Calculated properties

[LDA] Ta2NbGe6 (#21): DOS near EF (about ±0.2 eV) = 0.378 states/eV per atom
[PBEsol] BaPd2CTe (P4mm), -3% biaxial strain in the (001) plane, other dimensions held: DOS near EF (about ±0.2 eV) = 0.369 states/eV per atom, total energy per atom referenced to zero strain = 22.96 meV/atom, average in-plane stress (σxx + σyy)/2 (tensile > 0) = -6.437 GPa
[r2SCAN+rVV10] NiInSi (#107): DOS near EF (about ±0.2 eV) = 0.513 states/eV per atom, Fermi velocity averaged over the Fermi surface = 8.158 10⁵ m/s
[PBEsol] Mn2NiAuSb2 (R3m): DOS near EF (about ±0.2 eV) = 0.272 states/eV per atom, spin polarization P close to the Fermi level = 30.24 %, maximum local spin moment = 3.875 μ_B